Computed values

TiCoNi2 (P4/mmm) was studied in r2SCAN meta-GGA, where its atomic volume equals 11.4 Å³ per atom.